Computed values

1. PbHfO3 (space group Imma): HSE06 magnetization M 0.00 Bohr magnetons per atom
2. wurtzite CdO: r2SCAN magnetization M 0.00 Bohr magnetons per atom
3. BeCa$_2$F$_6$ (space group C2, no. 5): r2SCAN+rVV10 magnetization M 0.00 Bohr magnetons per atom
4. UTi2 (space group R3m): r2SCAN+D4 magnetization M 0.00 Bohr magnetons per atom
5. Sc3Ni2Si3 (space group Cmcm): r2SCAN magnetization M 0.00 Bohr magnetons per atom
6. IrCsSe$_2$ (space group R$\bar{3}$m, no. 166): r2SCAN+rVV10 magnetization M 0.00 Bohr magnetons per atom
7. Ba2SeBr3 (space group P-1): rev-vdW-DF2 magnetization M 0.00 Bohr magnetons per atom
8. GaTlS$_2$ (space group I4/mcm, no. 140): r2SCAN+rVV10 magnetization M 0.00 Bohr magnetons per atom
9. DySI (space group P2$_1$/c, no. 14): r2SCAN (remark: 4f moments left out) magnetization M 0.00 Bohr magnetons per atom
10. ThO$_2$ (space group P4$_2$/mnm, no. 136): r2SCAN magnetization M 0.00 Bohr magnetons per atom
11. Hf$_2$SrBaO$_6$ (space group Pmma, no. 51): r2SCAN magnetization M 0.00 Bohr magnetons per atom
12. Tl2Ba3O5Br (space group P4/mmm): r2SCAN+rVV10 magnetization M 0.00 Bohr magnetons per atom
13. Zn$_2$Au$_2$Rh (space group I4/mmm, no. 139): r2SCAN magnetization M 0.00 Bohr magnetons per atom
14. TiFeLiI$_6$ (space group C2, no. 5): r2SCAN+U+rVV10 magnetization M 0.00 Bohr magnetons per atom
15. NpNaO$_4$ (space group C2/m, no. 12): r2SCAN magnetization M 0.00 Bohr magnetons per atom
16. Fe$_4$Na$_5$O$_9$ (space group C2/m, no. 12): r2SCAN+U magnetization M 0.06 Bohr magnetons per atom
17. CuCrO$_5$P (space group C2/c, no. 15): r2SCAN magnetization M 0.25 Bohr magnetons per atom
18. MnReMo$_6$ (space group I4/mmm, no. 139): r2SCAN magnetization M 0.28 Bohr magnetons per atom
19. ZrSrCl$_6$ (space group P$\bar{3}$1c, no. 163): r2SCAN magnetization M 0.00 Bohr magnetons per atom
20. rubidium titanium fluoride (RbTiF5) (space group P21, #4): r2SCAN+U magnetization M 0.00 Bohr magnetons per atom
21. Ni$_7$V$_4$Sb$_4$ (space group P$\bar{4}$2m, no. 111): r2SCAN magnetization M 0.00 Bohr magnetons per atom
22. HgPt$_2$Ca$_2$ (space group Immm, no. 71): r2SCAN magnetization M 0.00 Bohr magnetons per atom
23. Cr$_3$F$_7$ (space group C2/m, no. 12): r2SCAN+U magnetization M 0.00 Bohr magnetons per atom
24. PdBa$_3$S$_5$ (space group P6$_3$/mcm, no. 193): r2SCAN+rVV10 magnetization M 0.11 Bohr magnetons per atom